DFT results

Calculations on aniline adsorbed on bare tetragonal W2N(001), of the β-Mo2N type (not dissociated, surface concentration 0.68E14 cm-2) with rev-vdW-DF2 (remark: the surface is metastable, as it has a lower form) yield a length of the shortest adsorbate-to-surface C-W bond of 2.25 angstrom.